Calculated properties

## Li₂SrAg₂P₂ [R3̄m, rhombohedral], (101̄1) surface, 3.7 Å slab
DFT-PBEsol results
remark: doubtful: the gap is so narrow that the bands may be crossed or inverted
theoretical direct band gap: 0.056 eV

## FeCo₃Ga₂ [P4/mmm, tetragonal], (101) surface, 10.8 Å slab
DFT (r2SCAN) results
mean NN distance: 2.442 angstrom
slab thickness d between the centres of the outermost atoms: 9.896 angstrom
shortest interatomic contact: 2.415 angstrom

## ScCr₂Te₄ [C2/m, monoclinic], (110) surface, 11.3 Å slab
DFT (r2SCAN) results
surface energy σ: 0.6 J m-2

## Mg₃CuZn₂CdSi₂ [Amm2, orthorhombic]
DFT (r2SCAN) results
lattice parameter a: 4.064 angstrom
b-axis length: 11.19 angstrom
c-axis lattice parameter: 6.791 angstrom
calculated density: 4.689 g/cm³
mean NN distance: 2.599 angstrom
Mg–neighbour distance averaged over the 15 closest atoms: 3.104 angstrom

## YSc₂Al [P4mm, tetragonal], (110) surface, 7.0 Å slab
hybrid DFT (HSE06) results
remark: doubtful: it includes the strain energy of another functional's geometry
surface energy σ: 1.1 J m-2

## Sc₃Zn₂In [P4/mmm, tetragonal], (101) surface, 9.5 Å slab
TM results
DOS within ~0.2 eV of EF: 0.984 states/eV per atom

## CsNaHgS₂ [Cmme, orthorhombic], In dopant on a Hg site, substituted fraction x = 1/6
r²SCAN+rVV10 results
net spin magnetic moment per cell: 1 μ_B
largest atomic spin magnetic moment: 0.167 μ_B

## InGa2P3 [C2], (100) surface, 17.7 Å film
PBEsol+D3(BJ) results
VBM depth below vacuum: 5.2 eV